Computed values

In the lab, unstrained GeS (Pnma) shows a band gap of 1.8 eV (300 K). According to PBE+D2, orthorhombic GeS [Pnma] (+3% biaxial strain in the (100) plane, other dimensions held) has a computed band gap Eg of 1.4 eV.

According to rSCAN, orthorhombic In₂GaP₃ [C222₁] has a computed band gap Eg of 1.1 eV.

According to HSEsol, CuScNF [P3m1] has a computed band gap Eg of 2.3 eV.

According to DFT-PBEsol, GeSi5N8 [Pm] (-3.6% biaxial strain in the (100) plane) has a computed band gap Eg of 4.0 eV.

According to DFT-PBEsol, orthorhombic Ba₃ZrTi₂O₉ [Pmm2] (-1% uniaxial strain along [001]) has a computed band gap Eg of 2.2 eV.

At the DFT-r2SCAN level, hexagonal Co₂MoVSb₄ [P6̄m2] shows a computed band gap Eg of 0.0 eV.

According to vdW-DF-C09, cubic NiCoAl [F4̄3m] has a computed band gap Eg of 0.0 eV.

According to DFT-r2SCAN, orthorhombic SnGeSi [Imm2] (+1% uniaxial strain along [100]) has a computed band gap Eg of 0.0 eV.

At the DFT-HSE06 level, Sc5InN6 [P2/m] shows a computed band gap Eg of 1.6 eV.

At the DFT (LDA) level, trigonal ordered LiGaS₀.₇₅Se₁.₂₅ [P3m1] shows a computed band gap Eg of 0.0 eV.

At the DFT-PBEsol level, rhombohedral PbZnSe₂ [R3̄m] (-2.4% biaxial strain in the (0001) plane) shows a computed band gap Eg of 0.0 eV.

According to DFT-PBE, orthorhombic SrMgB₈ [Pmn2₁] has a computed band gap Eg of 0.0 eV.

When unstrained TiO2 (rutile, P42/mnm) is measured, the band gap is 3.0 eV. At the DFT-PBE level, rutile TiO₂ [P4₂/mnm] (+2% uniaxial strain along [100]) shows a computed band gap Eg of 1.9 eV.

According to TPSS, monoclinic Hf₆CN₅ [C2/m] has a computed band gap Eg of 0.0 eV.

According to DFT-PBEsol, W3Ge2Si4 [Cm] (at 8 GPa) has a computed band gap Eg of 0.0 eV.

At the DFT-HSE06 level, rhombohedral ordered InSe₀.₇₅S₀.₂₅ [R3m] (-0.8% biaxial strain in the (0001) plane) shows a computed band gap Eg of 0.9 eV.

Measurements on unstrained LaAlO3 (perovskite, R-3c) find a band gap of 5.6 eV. At the HSE06@PBE level, cubic perovskite LaAlO₃ (+1% uniaxial strain along [001]) shows a computed band gap Eg of 4.9 eV.

At the SCAN level, MgOsP2 [R3m] shows a computed band gap Eg of 0.0 eV.

At the HSE06@PBE level, trigonal CsAu₃O₂ [P3̄m1] (-2.25% biaxial strain in the (10-10) plane, other dimensions held) shows a computed band gap Eg of 2.7 eV.

At the DFT (LDA) level, a 2D sheet of ordered W₀.₅Mo₀.₅Se₁.₅Te₀.₅ shows a computed band gap Eg of 1.4 eV.

At the DFT-r2SCAN level, tetragonal CoPt₃Ni₂Si₃ [I4̄m2] shows a computed band gap Eg of 0.0 eV.

At the DFT-PBE level, orthorhombic VMnB₄ [Pmmm] shows a computed band gap Eg of 0.0 eV.

According to r2SCAN+SOC, tetragonal PtZnSb₃ [I4mm] has a computed band gap Eg of 0.0 eV.

At the DFT-PBEsol level, BaSc2HfO6 [I-42m] shows a computed band gap Eg of 3.3 eV.